First-principles data

gas-phase ion-pair formation e⁻ + LaCl2(NHtBu) → LaCl2⁻ + NHtBu⁺ (rearranged) + e⁻ by B2GP-PLYP-D3(BJ)//ωB97X-D3(BJ) (remark: not checked against measurements) -> 0 K thermochemical threshold energy 7.67 eV
the gas-phase ion-pair formation e⁻ + Co(CO)2(NO)(thf) → Co(CO)(NO)(thf)⁻ (as loosely held pieces) + CO⁺ + e⁻, thf: tetrahydrofuran by PBE0-D3(BJ)//ωB97X-D3(BJ) (remark: not checked against measurements) -> 0 K thermochemical threshold energy 14.32 eV
gas-phase ion-pair formation e⁻ + AsMe2(SiMe3) → AsMe2⁻ + SiMe3⁺ + e⁻ by CCSD(T)//ωB97X-D3(BJ) (remark: not checked against measurements) -> 0 K thermochemical threshold energy 8.40 eV
gas-phase dissociative ionization e⁻ + TePh2 → TePh + Ph⁺ + 2 e⁻ by r2SCAN-D4//ωB97X-D3(BJ) (remark: not checked against measurements) -> 0 K thermochemical threshold energy 10.70 eV
gas-phase dissociative electron attachment e⁻ + GeCl3(NHMe) → GeCl2(NHMe)⁻ + Cl by CCSD(T)//ωB97X-D3(BJ) (remark: not checked against measurements) -> 0 K thermochemical threshold energy 0.79 eV
gas-phase dissociative electron attachment e⁻ + Zr(OMe)4(SMe2) → Zr(OMe)3(SMe2)⁻ (as loosely held pieces) + OCH3 by r2SCAN-D4//ωB97X-D3(BJ) (remark: not checked against measurements) -> 0 K thermochemical threshold energy 4.55 eV
gas-phase dissociative electron attachment e⁻ + Mg(OH)(Me-amd) → Mg(Me-amd) + OH⁻, Me-amd: N,N'-dimethylacetamidinato by B2GP-PLYP-D3(BJ)//ωB97X-D3(BJ) (remark: not checked against measurements) -> 0 K thermochemical threshold energy 3.16 eV
the gas-phase dissociative ionization e⁻ + WO2H(OiPr) → W(O)H(OiPr) + O⁺ + 2 e⁻ by CCSD(T)//ωB97X-D3(BJ) (remark: not checked against measurements; a large triples correction) -> 0 K thermochemical threshold energy 20.98 eV
gas-phase dissociative ionization e⁻ + Mo(EtCp)H2 → MoH2⁺ (rearranged) + EtCp + 2 e⁻ by CCSD(T)//ωB97X-D3(BJ) (remark: not checked against measurements) -> 0 K thermochemical threshold energy 10.63 eV
gas-phase dissociative ionization e⁻ + TaCl3(OMe) → TaCl2(OMe)⁺ + Cl + 2 e⁻ by CCSD(T)//ωB97X-D3(BJ) (remark: not checked against measurements) -> 0 K thermochemical threshold energy 11.08 eV
gas-phase dissociative ionization e⁻ + MnCp(CO)2(OH2) → MnCp(CO)(OH2)⁺ + CO + 2 e⁻ by ωB97M-V//ωB97X-D3(BJ) (remark: not checked against measurements) -> 0 K thermochemical threshold energy 6.60 eV
gas-phase dissociative electron attachment e⁻ + ScEt2(NH2) → ScEt2 + NH2⁻ by B2GP-PLYP-D3(BJ)//ωB97X-D3(BJ) (remark: not checked against measurements) -> 0 K thermochemical threshold energy 3.83 eV
the gas-phase dissociative ionization e⁻ + MoO2Cl2(thf) → MoO2Cl(thf)⁺ + Cl + 2 e⁻, thf: tetrahydrofuran by ωB97M-V//ωB97X-D3(BJ) (remark: not checked against measurements) -> 0 K thermochemical threshold energy 10.36 eV
gas-phase dissociative ionization e⁻ + Mg(tBu)2 → Mg(tBu)⁺ + tBu + 2 e⁻ by B2GP-PLYP-D3(BJ)//ωB97X-D3(BJ) (remark: not checked against measurements) -> 0 K thermochemical threshold energy 8.06 eV
gas-phase dissociative ionization e⁻ + MgCp(tBu) → Mg(tBu)⁺ + Cp + 2 e⁻ by PBE0-D3(BJ)//ωB97X-D3(BJ) (remark: not checked against measurements) -> 0 K thermochemical threshold energy 9.68 eV
gas-phase dissociative ionization e⁻ + Nb(O)HEt2 → Nb(O)HEt + C2H5⁺ + 2 e⁻ by ωB97M-V//ωB97X-D3(BJ) (remark: not checked against measurements) -> 0 K thermochemical threshold energy 10.80 eV
the gas-phase dissociative ionization e⁻ + Me2S → SMe⁺ (rearranged) + CH3 + 2 e⁻, parent molecule: dimethyl sulfide by ωB97M-V//ωB97X-D3(BJ) (remark: not checked against measurements) -> 0 K thermochemical threshold energy 10.97 eV
electron ionization of gaseous TiCl4(PH3) with neutral loss of TiCl4 to leave PH3⁺ and 2 free electrons by CCSD(T)//ωB97X-D3(BJ) (remark: not checked against measurements; some of this molecule's thresholds have a large triples correction) -> 0 K thermochemical threshold energy 9.96 eV
gas-phase dissociative ionization e⁻ + CoCp(CO)(SMe2) → CoCp(CO) + Me2S⁺ + 2 e⁻ by PBE0-D3(BJ)//ωB97X-D3(BJ) (remark: not checked against measurements; the double hybrid and the other functionals disagree; a ground state's spin is unsure) -> 0 K thermochemical threshold energy 9.09 eV
the gas-phase dissociative electron attachment e⁻ + Cu(MeCp)2 → Cu(MeCp) + MeCp⁻ by B2GP-PLYP-D3(BJ)//ωB97X-D3(BJ) (remark: not checked against measurements) -> 0 K thermochemical threshold energy 0.05 eV
gas-phase dissociative ionization e⁻ + MoCl5(py) → MoCl4(py) + Cl⁺ + 2 e⁻, py: pyridine by r2SCAN-D4//ωB97X-D3(BJ) (remark: not checked against measurements) -> 0 K thermochemical threshold energy 15.14 eV
gas-phase dissociative ionization e⁻ + ScH(tBu)2 → Sc(tBu)2 + H⁺ + 2 e⁻ by B2GP-PLYP-D3(BJ)//ωB97X-D3(BJ) (remark: not checked against measurements) -> 0 K thermochemical threshold energy 16.77 eV
gas-phase ion-pair formation e⁻ + AlMe2(NC4H8) → AlMe2⁻ + NC4H8⁺ (rearranged) + e⁻, ligand: pyrrolidino by B2GP-PLYP-D3(BJ)//ωB97X-D3(BJ) (remark: not checked against measurements) -> 0 K thermochemical threshold energy 8.43 eV
gas-phase dissociative electron attachment e⁻ + ScCl3(OMe2) → ScCl2(OMe2)⁻ (as loosely held pieces) + Cl by CCSD(T)//ωB97X-D3(BJ) (remark: not checked against measurements; spin-contaminated) -> 0 K thermochemical threshold energy 5.17 eV
dissociative attachment of a free electron to NbF4(NCO) (gas phase, products NbF3(NCO)⁻ and F) by CCSD(T)//ωB97X-D3(BJ) (remark: not checked against measurements; a ground state's spin is unsure) -> 0 K thermochemical threshold energy 3.39 eV
the gas-phase dissociative ionization e⁻ + CrCp(NH2) → CrCp + NH2⁺ + 2 e⁻ by r2SCAN-D4//ωB97X-D3(BJ) (remark: not checked against measurements) -> 0 K thermochemical threshold energy 14.81 eV
the gas-phase ion-pair formation e⁻ + As(NMe2)2 → As(NMe2)⁻ + NMe2⁺ (rearranged) + e⁻ by r2SCAN-D4//ωB97X-D3(BJ) (remark: not checked against measurements) -> 0 K thermochemical threshold energy 7.35 eV
gas-phase dissociative ionization e⁻ + WCl5(NHtBu) → WCl5 + NHtBu⁺ (rearranged) + 2 e⁻ by ωB97M-V//ωB97X-D3(BJ) (remark: not checked against measurements) -> 0 K thermochemical threshold energy 6.91 eV
gas-phase dissociative ionization e⁻ + TeMe(NiPr2) → TeMe⁺ + NiPr2 + 2 e⁻ by PBE0-D3(BJ)//ωB97X-D3(BJ) (remark: not checked against measurements) -> 0 K thermochemical threshold energy 9.96 eV
gas-phase dissociative ionization e⁻ + CrO2(OH)(OiPr) → CrO2(OH)⁺ + OiPr + 2 e⁻ by PBE0-D3(BJ)//ωB97X-D3(BJ) (remark: not checked against measurements) -> 0 K thermochemical threshold energy 13.34 eV
gas-phase ion-pair formation e⁻ + ZrF4(NCMe) → ZrF3(NCMe)⁺ + F⁻ + e⁻, NCMe: acetonitrile by CCSD(T)//ωB97X-D3(BJ) (remark: not checked against measurements) -> 0 K thermochemical threshold energy 9.04 eV
gas-phase ion-pair formation e⁻ + InCp3 → InCp2⁺ (rearranged) + Cp⁻ + e⁻ by PBE0-D3(BJ)//ωB97X-D3(BJ) (remark: not checked against measurements) -> 0 K thermochemical threshold energy 6.51 eV